| crystal | case | functional | remark | E_seg,min (from a substitutional site in bulk RhAl, negative if bound) [eV] |
|---|---|---|---|---|
| Mn substituting for Rh at the Σ5 (310)[001] symmetric tilt grain boundary in CsCl-type RhAl | one solute atom per 0.84 nm² | RPBE | not checked against measurements | -0.27 |